Simulation summary

## hexagonal In<sub>2</sub>BP<sub>3</sub>O<sub>12</sub> (#176), holes
HSE06 + SOC results
remark: The holes are so heavy that they may hop rather than move in bands, which the calculation assumes
absolute Seebeck coefficient S(T = 600 K) at doping level N = 1e+18 cm⁻³: 831 uV/K
absolute Seebeck coefficient S(T = 600 K) at doping level N = 1e+19 cm⁻³: 633 uV/K
absolute Seebeck coefficient S(T = 600 K) at doping level N = 1e+20 cm⁻³: 435 uV/K
absolute Seebeck coefficient S(T = 600 K) at doping level N = 1e+21 cm⁻³: 238 uV/K

## monoclinic Sr<sub>2</sub>Ca<sub>3</sub>P<sub>4</sub> (#14), n-type conduction
HSE06 + SOC results
absolute Seebeck coefficient S(T = 600 K) at doping level N = 1e+18 cm⁻³: -755 uV/K
absolute Seebeck coefficient S(T = 600 K) at doping level N = 1e+19 cm⁻³: -556 uV/K
absolute Seebeck coefficient S(T = 600 K) at doping level N = 1e+20 cm⁻³: -357 uV/K
absolute Seebeck coefficient S(T = 600 K) at doping level N = 1e+21 cm⁻³: -155 uV/K

## rhombohedral Ga<sub>7</sub>Se<sub>10</sub> (#155), holes
r²SCAN + SOC results
remark: The holes are so heavy that they may hop rather than move in bands, which the calculation assumes
absolute Seebeck coefficient S(T = 600 K) at doping level N = 1e+18 cm⁻³: 720 uV/K
absolute Seebeck coefficient S(T = 600 K) at doping level N = 1e+19 cm⁻³: 522 uV/K
absolute Seebeck coefficient S(T = 600 K) at doping level N = 1e+20 cm⁻³: 323 uV/K
absolute Seebeck coefficient S(T = 600 K) at doping level N = 1e+21 cm⁻³: 128 uV/K

## tetragonal NdOBr (#129), holes
r²SCAN + SOC results
absolute Seebeck coefficient S(T = 600 K) at doping level N = 1e+18 cm⁻³: 710 uV/K
absolute Seebeck coefficient S(T = 600 K) at doping level N = 1e+19 cm⁻³: 512 uV/K
absolute Seebeck coefficient S(T = 600 K) at doping level N = 1e+20 cm⁻³: 316 uV/K
absolute Seebeck coefficient S(T = 600 K) at doping level N = 1e+21 cm⁻³: 136 uV/K

## cubic Cd<sub>4</sub>Al<sub>6</sub>MoO<sub>16</sub> (#217), n-type conduction
r²SCAN + SOC results
absolute Seebeck coefficient S(T = 600 K) at doping level N = 1e+18 cm⁻³: -499 uV/K
absolute Seebeck coefficient S(T = 600 K) at doping level N = 1e+19 cm⁻³: -304 uV/K
absolute Seebeck coefficient S(T = 600 K) at doping level N = 1e+20 cm⁻³: -128 uV/K

## monoclinic Cd<sub>2</sub>Ge<sub>2</sub>AsP<sub>3</sub> (#5), n-type conduction
HSE06 + SOC results
absolute Seebeck coefficient S(T = 600 K) at doping level N = 1e+18 cm⁻³: -290 uV/K
absolute Seebeck coefficient S(T = 600 K) at doping level N = 1e+19 cm⁻³: -131 uV/K
absolute Seebeck coefficient S(T = 600 K) at doping level N = 1e+20 cm⁻³: -118 uV/K

## Pb4ZrTi3O12 (I4mm), electrons
r²SCAN + SOC results
absolute Seebeck coefficient S(T = 600 K) at doping level N = 1e+18 cm⁻³: -677 uV/K
absolute Seebeck coefficient S(T = 600 K) at doping level N = 1e+19 cm⁻³: -479 uV/K
absolute Seebeck coefficient S(T = 600 K) at doping level N = 1e+20 cm⁻³: -281 uV/K
absolute Seebeck coefficient S(T = 600 K) at doping level N = 1e+21 cm⁻³: -92 uV/K

## Rb2PdI2Br4 (I4/mmm), holes
HSE06 + SOC results
absolute Seebeck coefficient S(T = 600 K) at doping level N = 1e+18 cm⁻³: 645 uV/K
absolute Seebeck coefficient S(T = 600 K) at doping level N = 1e+19 cm⁻³: 451 uV/K
absolute Seebeck coefficient S(T = 600 K) at doping level N = 1e+20 cm⁻³: 266 uV/K
absolute Seebeck coefficient S(T = 600 K) at doping level N = 1e+21 cm⁻³: 116 uV/K